Within DFT (PBEsol), Sn5Cu in Cmmm (same cell size and shape as AgSn5) is found to have a mean distance to the nearest neighbour of 3.031 Å and a mean distance from the Cu site to its 12 nearest neighbours of 3.202 Å.

ScRhPt2 in P4/mmm (+2% uniaxial strain along [100], other dimensions held) was studied in r2SCAN meta-GGA, where its mean distance to the nearest neighbour equals 2.801 Å, its shortest distance from Pt to its first shell of neighbours equals 2.801 Å and its longest distance from Pt to its first shell of neighbours equals 2.829 Å.

AlZnScO4 in R3m (uniaxial strain ∥ [0001]: -3.6%, transverse dimensions constant) was studied in r2SCAN meta-GGA, where its mean distance to the nearest neighbour equals 1.891 Å, its shortest distance from Al to its first shell of neighbours equals 1.813 Å and its longest distance from Al to its first shell of neighbours equals 1.860 Å.

Within r2SCAN meta-GGA, rutile IrO2 (uniaxial strain ∥ [100]: +2%, transverse dimensions constant) is found to have a mean distance to the nearest neighbour of 1.975 Å, a shortest distance from Ir to its first shell of neighbours of 1.975 Å and a longest distance from Ir to its first shell of neighbours of 2.003 Å.